Os2Al3 in I4/mmm, free-standing 0.44 nm diameter [110] nanowire, 5 atoms per repeat, as Al3Os2 | r²SCAN (remark: partly reconstructed from the ideal cut; magnetic here, unlike the bulk, perhaps spuriously) | mean change in bond length after relaxation, relative to the as-cut structure 4.3 % | maximum internuclear distance across the wire 3.5 angstrom
trigonal Al3Cu2 in P-3m1, free-standing 1.09 nm diameter [0001] nanowire, modeled as a periodic Al19Cu13 cell of 32 atoms | r²SCAN | mean change in bond length after relaxation, relative to the as-cut structure -0.8 % | maximum internuclear distance across the wire 9.3 angstrom